{"formula": "Cu7Hg3", "sg": "C2/m, #12", "xc": "vdW-DF3-opt2", "remark": "doubtful: it includes the strain energy of another functional's geometry", "E_form [eV per atom]": 0.15}
{"formula": "Sn3Tl5", "sg": "P4/mmm, #123", "xc": "DFT (LDA)", "calculated band gap [eV]": 0.00}
{"formula": "Ir2PtAl3", "sg": "Cmmm", "xc": "DFT-PBEsol", "arithmetic mean of the Voigt and Reuss shear moduli [GPa]": 115.0, "Hill-averaged Young's modulus [GPa]": 296.1, "polycrystalline Poisson's ratio ν (Hill average)": 0.287, "polycrystalline P-wave velocity [km/s]": 5.374, "S-wave velocity of the polycrystalline material [km/s]": 2.937, "θ_D from the mean sound velocity [K]": 407.5}
{"formula": "Ni5CdP", "sg": "P4/mmm", "case": "on the lattice of Ni5InP", "xc": "DFT-r2SCAN", "average DOS within approximately ±0.2 eV of the Fermi level [states/eV per atom]": 0.876, "arithmetic mean of the Voigt and Reuss shear moduli [GPa]": 68.23, "Hill-averaged Young's modulus [GPa]": 181.7, "C11 [GPa]": 247.8, "C12 [GPa]": 160.4, "C13 [GPa]": 135.7}